First-principles data

Formula & Symmetry & Case & Method & Remark & Result \\
\hline
2H-calcium digermanide & - & r2SCAN structure & LAK & - & (ρ₀λ)_a, constant mean free path 134 ×10⁻¹⁶ Ω m²; ρ₀λ product along c (constant mean free path approximation) 191 ×10⁻¹⁶ Ω m²; ρλ (constant λ, from direction-averaged σ) 149 ×10⁻¹⁶ Ω m² \\
PbHgSr & P6_3mc, hexagonal & r2SCAN structure & LAK & - & (ρ₀λ)_a, constant mean free path 98.6 ×10⁻¹⁶ Ω m²; ρ₀λ product along c (constant mean free path approximation) 132 ×10⁻¹⁶ Ω m²; ρλ (constant λ, from direction-averaged σ) 108 ×10⁻¹⁶ Ω m² \\
MgCd & Pmma & r2SCAN structure, axes b < a < c & PBEsol & - & (ρ₀λ)_a, constant mean free path 11.8 ×10⁻¹⁶ Ω m²; ρ₀λ product along b (constant mean free path approximation) 10.5 ×10⁻¹⁶ Ω m²; ρ₀λ product along c (constant mean free path approximation) 14.0 ×10⁻¹⁶ Ω m²; ρλ (constant λ, from direction-averaged σ) 11.9 ×10⁻¹⁶ Ω m² \\
NiYSi & Pnma, orthorhombic & r2SCAN structure, axes b < a < c & HSE06 & - & (ρ₀λ)_a, constant mean free path 21.2 ×10⁻¹⁶ Ω m²; ρ₀λ product along b (constant mean free path approximation) 10.1 ×10⁻¹⁶ Ω m²; ρ₀λ product along c (constant mean free path approximation) 21.3 ×10⁻¹⁶ Ω m²; ρλ (constant λ, from direction-averaged σ) 15.6 ×10⁻¹⁶ Ω m² \\
Al5Ni2Zr & I4/mmm, tetragonal & r2SCAN structure & PBEsol & - & (ρ₀λ)_a, constant mean free path 13.3 ×10⁻¹⁶ Ω m²; ρ₀λ product along c (constant mean free path approximation) 32.7 ×10⁻¹⁶ Ω m²; ρλ (constant λ, from direction-averaged σ) 16.6 ×10⁻¹⁶ Ω m² \\
Ga5Rh3 & P-1, triclinic & r2SCAN structure, axes a < b < c & PBEsol & - & ρλ (constant λ, from direction-averaged σ) 42.5 ×10⁻¹⁶ Ω m² \\
hafnium indium carbide MAX phase & P6_3/mmc, hexagonal & r2SCAN structure & r²SCAN & - & (ρ₀λ)_a, constant mean free path 15.2 ×10⁻¹⁶ Ω m²; ρ₀λ product along c (constant mean free path approximation) 64.3 ×10⁻¹⁶ Ω m²; ρλ (constant λ, from direction-averaged σ) 20.4 ×10⁻¹⁶ Ω m² \\
Hf4CuSi4 & C2/m & r2SCAN structure, axes b < c < a & r2SCAN + spin-orbit coupling & - & ρλ (constant λ, from direction-averaged σ) 21.7 ×10⁻¹⁶ Ω m² \\
Nb5N6 & P6_3/mcm, hexagonal & r2SCAN structure & HSE06 & - & (ρ₀λ)_a, constant mean free path 21.5 ×10⁻¹⁶ Ω m²; ρ₀λ product along c (constant mean free path approximation) 14.6 ×10⁻¹⁶ Ω m²; ρλ (constant λ, from direction-averaged σ) 18.6 ×10⁻¹⁶ Ω m² \\
La2Sn5 & Cmmm & r2SCAN structure, axes a < c < b & r2SCAN + spin-orbit coupling & - & (ρ₀λ)_a, constant mean free path 24.5 ×10⁻¹⁶ Ω m²; ρ₀λ product along b (constant mean free path approximation) 50.0 ×10⁻¹⁶ Ω m²; ρ₀λ product along c (constant mean free path approximation) 27.2 ×10⁻¹⁶ Ω m²; ρλ (constant λ, from direction-averaged σ) 30.7 ×10⁻¹⁶ Ω m² \\
AlB2-type vanadium diboride & - & - & HSE06 & not checked against measurements; this method has a lower state, which isn't used & (ρ₀λ)_a, constant mean free path 8.60 ×10⁻¹⁶ Ω m²; ρ₀λ product along c (constant mean free path approximation) 6.20 ×10⁻¹⁶ Ω m²; direction-averaged ρ₀λ product (constant mean free path approximation) 7.62 ×10⁻¹⁶ Ω m² \\
AgLi & I4_1/amd, tetragonal & r2SCAN structure & r2SCAN + spin-orbit coupling & the lattice has imaginary phonons at 295 K in one or more functionals & (ρ₀λ)_a, constant mean free path 10.8 ×10⁻¹⁶ Ω m²; ρ₀λ product along c (constant mean free path approximation) 11.1 ×10⁻¹⁶ Ω m²; ρλ (constant λ, from direction-averaged σ) 10.9 ×10⁻¹⁶ Ω m² \\
CuHf2Ge4 & Cmcm, orthorhombic & r2SCAN structure, axes c < a < b & r2SCAN + spin-orbit coupling & - & (ρ₀λ)_a, constant mean free path 17.5 ×10⁻¹⁶ Ω m²; ρ₀λ product along b (constant mean free path approximation) 50.0 ×10⁻¹⁶ Ω m²; ρ₀λ product along c (constant mean free path approximation) 20.4 ×10⁻¹⁶ Ω m²; ρλ (constant λ, from direction-averaged σ) 23.8 ×10⁻¹⁶ Ω m² \\
Pd2Y3 & R-3, rhombohedral & r2SCAN structure & r2SCAN + spin-orbit coupling & a lower, magnetic state may exist & (ρ₀λ)_a, constant mean free path 32.7 ×10⁻¹⁶ Ω m²; ρ₀λ product along c (constant mean free path approximation) 22.5 ×10⁻¹⁶ Ω m²; ρλ (constant λ, from direction-averaged σ) 28.4 ×10⁻¹⁶ Ω m² \\
half-Heusler RuHfSb & - & r2SCAN structure & LAK & - & resistivity–mean free path product, constant-λ approximation 10.6 ×10⁻¹⁶ Ω m² \\
In4Pd2Y5 & Pbam, orthorhombic & r2SCAN structure, axes c < a < b & HSE06 & - & (ρ₀λ)_a, constant mean free path 27.6 ×10⁻¹⁶ Ω m²; ρ₀λ product along b (constant mean free path approximation) 48.5 ×10⁻¹⁶ Ω m²; ρ₀λ product along c (constant mean free path approximation) 14.6 ×10⁻¹⁶ Ω m²; ρλ (constant λ, from direction-averaged σ) 24.0 ×10⁻¹⁶ Ω m² \\